First-principles data

| crystal | theory | remark | result |
|---|---|---|---|
| reaction MoCpN* → MoN* + (Cp)* on Mo(110) | r2SCAN+rVV10//rev-vdW-DF2 | the same calculation in rev-vdW-DF2 missed its lab check | activation energy (E_a) relative to the adsorbed reactant state 0.87 eV |
| dissociation of adsorbed RuOF2 into adsorbed RuOF and F on Ru(0001) | rev-vdW-DF2 | this method missed its lab check | activation energy (E_a) relative to the adsorbed reactant state 0.21 eV; TS energy vs. gas-phase reactant -4.01 eV |